[HSE06] monoclinic tungsten trioxide (space group P21/c), N_O, on the 4e site with 2 W neighbours at a mean 1.97 Å: nearest-neighbour N–W distance, charge state -1 = 1.70 angstrom, N dopant offset from the lattice site at q = -1 = 0.07 angstrom
[HSE06 ΔSCF on r2SCAN+rVV10 geometries] clean MgO(100) surface, Al atom (bonded to 3 C, and to O of the surface) of intact adsorbed AlEt3, coverage 0.71 per nm² (remark: its lab check passed, but had no case like this; its calibration, in a metal, may not carry over): Al 2p3/2 BE (vs. E_vac of the adsorbate-free surface, one-point calibration to experiment) = 76.50 eV
[HSE06] interstitial O atom in the vicinity of the a-Hf0.5Zr0.5O2/a-SiO2 interface, 1.2 Å into the amorphous Hf0.5Zr0.5O2 from interface 1, bonded to 3 Zr at charge +1, bonded to 3 Zr at charge -2 (remark: one site in one model; the defect moves or rebonds away from this site): net magnetic moment (spin only) in charge state -2 = 0.00 Bohr magnetons, nearest-neighbor distance of the O atom, to Zr, charge state -2 = 2.056 angstrom, IAO-based partial atomic charge on O at total charge -2 = -0.79 e
[PBEsol] rutile TiO2 supercell (16 formula units) with 2 Sc and 1 W substituting for Ti atoms, lowest arrangement found, stress-free, space group Cm, the ideal rutile cell's axes a ≤ b (remark: not checked against measurements; the rutile cell can't hold a distortion that may lower it): unit-cell dimension a = 4.626 angstrom, cell parameter along the b axis = 4.626 angstrom, unit cell parameter c = 2.975 angstrom, formula unit volume Vfu = 31.83 Å3, maximum lattice angle deviation from 90° = 0.3 deg
[PBEsol ΔSCF on r2SCAN+rVV10 geometries] amorphous Al2O3 surface with OH at an areal density of 7.2 nm⁻², C atom (bonded to 3 H and C; one of 6 alike) of intact adsorbed W(NtBu)2(NMe2)2, coverage 0.45 per nm² (remark: not checked against measurements; one small patch, and a learned potential made the glass; the surface is metastable, as it has a lower form; at best metastable, as a reacted form is lower): core-level C 1s binding-energy shift (relative to C bonded to 3 H and C in gaseous W(NtBu)2(NMe2)2) = 0.03 eV
[r2SCAN+rVV10] MnCl2(10-14), reaction Mn(CF3COO)2* → Mn vacancy + Mn(CF3COO)2(g) at a top Mn atom (originally bonded to 5 Cl), 1.58 nm² cell (remark: not checked against measurements): energy cost of releasing the etch product from the surface into the gas phase = 2.95 eV
[HSE06 on r2SCAN geometries] Ga-Zn-O in the amorphous phase (Ga:Zn at. ratio 5:1), O atom (bonded to 2 Ga and 1 Zn; to 3 Ga and 1 Zn without the defect; 2.91 Å from the defect) at an O vacancy (charge 0; the missing O was bonded to 2 Ga and 1 Zn; nearest metals Zn at 1.6 Å, Ga at 1.7 Å, Ga at 1.7 Å, Ga at 3.2 Å and Ga at 3.7 Å) (remark: such values missed their lab check; a learned potential made the glass): ¹⁷O quadrupolar coupling constant C_Q = 4.60 MHz
[r2SCAN with HSE06 band edges + a polaron self-interaction correction] HfSiO4 (space group I41/amd), Be on Si's site, in the growth that favours it most, with chemical potentials relative to the elements of -4.85 eV for Be and -7.1 eV for Si (remark: not checked against measurements): formation energy E_f of the defect with charge -1 for a Fermi level at the top of the valence band = 5.11 eV
[HSE06 ΔSCF on r2SCAN+rVV10 geometries] hydroxylated monoclinic HfO2(001), with 7.6 bridging OH per nm², surface Hf atom (bonded to 6 O, and to N of the adsorbate; 0.9 Å below the adsorbate-free surface's top heavy atom) beside the adsorbed product of the step O-H* + O-Hf(NMe2)3* → (O)2Hf(NMe2)2* + HNMe2 (earlier: Hf(NMe2)4 binds at O-H and loses NMe2 as HNMe2), coverage 0.95 per nm² (remark: its lab check passed, but had no case like this; its calibration, in a metal, may not carry over; the product may have lower forms; less sure for a transition metal in a compound): Hf 4f7/2 BE (vs. E_vac of the adsorbate-free surface, one-point calibration to experiment) = 21.35 eV
[rev-vdW-DF2] AlCpCl adsorbed on Al-terminated D023-ZrAl3(110): nearest-neighbour Al_ads–Zr_surf distance = 2.71 angstrom, shortest Al_ads–Al_surf distance = 2.84 angstrom, nearest-neighbour Cl_ads–Al_surf distance = 2.42 angstrom, d_max(Al-C) within the adsorbate = 2.45 angstrom, longest C-C bond length in the adsorbate = 1.45 angstrom, d(Al–Cl) in the adsorbate = 2.38 angstrom
[HSE06] Si(001)–Si4O5N2 interface, Si atom (bonded to 1 F at 1.60 Å and 3 Si at 2.32 to 2.34 Å; bonded to the added F; 1.1 Å into the Si from the interface) at a Si dangling bond (backed by three Si, a model of the Pb1 centre) with added F (charge 0; 0.4 Å into the Si from the interface) in a stack (remark: one small model of the interface): IAO partial charge on Si in the ground state = 0.54 e
[r2SCAN+rVV10] α-cristobalite SiO2(101) with 4.9 × 10¹⁴ F atoms per cm², ligand transfer F* + HCOOH → HCOO* + HF, which hands HCOO to a top Si atom (originally bonded to 3 O and 1 F), 1.63 nm² cell: zero-point energy correction to the activation barrier, relative to the adsorbed state = -0.05 eV, zero-point contribution to the energy of the transition state above the separated reactants = -0.02 eV, zero-point energy contribution to the adsorption energy prior to reaction = 0.04 eV, reaction ZPE change, ΔZPE_rxn (separated products minus separated reactants) = -0.08 eV